First-principles data

We ran GGA-PBEsol on In4AsN2P (Cm) and found that its formation energy is 0.08 eV per atom.
When tetragonal LaB2C2 (I4/mcm) is calculated with LAK, the formation energy is -0.53 eV per atom.
We ran GGA-PBEsol on monoclinic Nb5Ga (P2/m) (under uniaxial strain of +1.5% in the [100] direction, other dimensions fixed) (remark: doubtful: it relaxed to a cell whose proportions differ from the given one's by over 8%) and found that its density of states within about 0.2 eV of the Fermi level is 0.859 states/eV per atom, its energy relative to the unstrained cell is 2.759 meV/atom and its uniaxial stress, positive in tension is 3.463 GPa.
When hexagonal GaAl5 (P-6m2) is calculated with r2SCAN+SOC, the density of states within about 0.2 eV of the Fermi level is 0.348 states/eV per atom.
When cubic LiNbOsSn (F-43m) is calculated with HSE03, the mean electron effective mass is 0.39 electron masses.
When In3SbP2As2 (Amm2) (on the lattice of In3GaP2As2) is calculated with r²SCAN, the computed band gap is 0.00 eV.
When rhombohedral ordered Zr0.5Ti0.5N (R-3m) is calculated with r²SCAN, the density of states within about 0.2 eV of the Fermi level is 0.393 states/eV per atom, the mean Fermi velocity is 6.736 10⁵ m/s, the Drude plasma energy (mean over directions) is 7.429 eV, the Drude plasma energy (in the basal plane) is 7.322 eV, the Drude plasma energy (along c) is 7.637 eV and the resistivity times mean free path, ρλ (mean over directions) is 7.052 10⁻¹⁶ Ω m².
We ran GGA-PBEsol on monoclinic Sc2GaN3 (P2/m) and found that its formation energy is -1.40 eV per atom.
When rhombohedral AuBiTe2 (R-3m) is calculated with rev-vdW-DF2, the volume is 29.4 Å³ per atom.
When rhombohedral SrCu4Sb2 (R-3m) (same cell size and shape as SrCu4As2) is calculated with GGA-PBEsol (remark: without LO-TO splitting), the highest zone-center phonon frequency is 250 cm⁻¹.
When tetragonal ordered BeS0.5Se0.5 (P-4m2) (under 2 GPa) is calculated with GGA-PBEsol, the volume is 15.2 Å³ per atom.
We ran r²SCAN on Ca5Se4Te (I4/m) (-3% biaxial strain in the (001) plane) and found that its static dielectric constant is 11.3.